compound  system  method  remark  result
amorphous Y<sub>2</sub>Si<sub>2</sub>O<sub>7</sub> network  reaction Si-O + NH3 → Si-NH2 + H-O of one molecule with one Si-O bond, at one 1.64 Å bond picked as typical, with the attacked Si bonded to 4 O, and the leaving O to 2 Si and 1 Y at angles of 101° and 121° to the bond  transition-state theory on r²SCAN+rVV10  not checked against measurements; a learned potential made the glass; other bonds change too; may be several orders of magnitude too high; the search is unsure in glasses with a metal; the highest of 2 saddles; rough, as the saddle's unstable mode wasn't resolved; includes a lasting rearrangement of the glass; no tunnelling or back reaction  decadic logarithm of the rate in s⁻¹, normalised per bond, with the dissolved molecules in equilibrium with 1 bar of gas at 25 °C -37.5
amorphous La2Si2O7  reaction Si-O + CH3OH → Si-OCH3 + H-O of one molecule with one Si-O bond, at one 1.66 Å bond picked as typical, with the attacked Si bonded to 4 O, and the leaving O to 2 Si at an angle of 118° to the bond  transition-state theory on r²SCAN+rVV10  not checked against measurements; a learned potential made the glass; other bonds change too; the search is unsure in glasses with a metal; no tunnelling or back reaction  decadic logarithm of the rate in s⁻¹, normalised per bond, with the dissolved molecules in equilibrium with 1 bar of gas at 400 °C -16.3; decadic logarithm of the rate in s⁻¹, normalised per bond, with the dissolved molecules in equilibrium with 1 bar of gas at 900 °C -8.0
a-Si:H (10% H, H<sub>12</sub>Si<sub>108</sub> cell)  reaction Si-Si + H2S → Si-SH + H-Si of one molecule with one Si-Si bond, at one 2.35 Å bond picked for a low transition state, with the attacked Si bonded to 4 Si, and the leaving Si to 4 Si at angles of 99°, 104° and 119° to the bond  transition-state theory on r²SCAN+rVV10  not checked against measurements; a learned potential made the glass; some cells of the glass have a lower form; may be several orders of magnitude too high; the highest of 2 saddles; no tunnelling or back reaction  decadic logarithm of the rate in s⁻¹, normalised per bond, with the dissolved molecules in equilibrium with 1 bar of gas at 25 °C -1.5
amorphous GeSe  reaction Ge-Ge + H2S → Ge-SH + H-Ge of one molecule with one Ge-Ge bond, at one 2.6 Å bond picked as typical, with the attacked Ge bonded to 3 Se and 1 Ge, and the leaving Ge to 2 Se and 1 Ge at angles of 94° and 103° to the bond  transition-state theory on r²SCAN+rVV10  not checked against measurements; a learned potential made the glass; other bonds change too; the attacked bond doesn't fully break; no tunnelling or back reaction  decadic logarithm of the rate in s⁻¹, normalised per bond, with the dissolved molecules in equilibrium with 1 bar of gas at 400 °C -9.3; decadic logarithm of the rate in s⁻¹, normalised per bond, with the dissolved molecules in equilibrium with 1 bar of gas at 900 °C -3.0
amorphous WO<sub>3</sub> network  reaction W-O + H2S → W-SH + H-O of one molecule with one W-O bond, at one 1.94 Å bond picked for a low transition state, with the attacked W bonded to 5 O, and the leaving O to 2 W at an angle of 105° to the bond  transition-state theory on r²SCAN+rVV10  not checked against measurements; a learned potential made the glass; other bonds change too; its cells are open ones, with large voids; the search is unsure in glasses with a metal; the attacked bond doesn't fully break; counted from a lower form of the glass; no tunnelling or back reaction  decadic logarithm of the rate in s⁻¹, normalised per bond, with the dissolved molecules in equilibrium with 1 bar of gas at 400 °C 6.4; decadic logarithm of the rate in s⁻¹, normalised per bond, with the dissolved molecules in equilibrium with 1 bar of gas at 900 °C 5.9
amorphous LaAlO<sub>3</sub> network  reaction La-O + H2 → La-H + H-O of one molecule with one La-O bond, at one 2.5 Å bond picked as typical, with the attacked La bonded to 8 O, and the leaving O to 1 Al and 3 La at angles of 92°, 98° and 104° to the bond  transition-state theory on r²SCAN+rVV10  not checked against measurements; a learned potential made the glass; other bonds change too; the search is unsure in glasses with a metal; leaves out any barrier to the bond's final parting; includes a lasting rearrangement of the glass; no tunnelling or back reaction  decadic logarithm of the rate in s⁻¹, normalised per bond, with the dissolved molecules in equilibrium with 1 bar of gas at 400 °C -7.6; decadic logarithm of the rate in s⁻¹, normalised per bond, with the dissolved molecules in equilibrium with 1 bar of gas at 900 °C -1.5